Calculated properties

With r2SCAN, we obtain for SrFeRhP2 (I-4m2, no. 119) an average volume per atom of 17.5 A^3/atom.
Calculations on Sc substituting for Nb in palmierite-type Ba3Nb2O8 (R-3m) (1 in 4) with RS-DDH yield a computed width of the largest electronic gap close to E_F of 3.987 eV, a computed highest occupied to lowest unoccupied eigenvalue gap of 1.844 eV, a net μ_spin per cell of 2 μB and a largest on-site spin moment of 0.592 μB.